First-principles data

We ran r2SCAN meta-GGA on the Mn5Ge3C (10-11) surface (space group P6_3/mcm) and found that its surface energy γ is 1.14 J/m2. When the (010) surface of SbO2 (space group C2) is calculated with r2SCAN meta-GGA (remark: may be polar), the surface energy γ is 0.55 J/m2.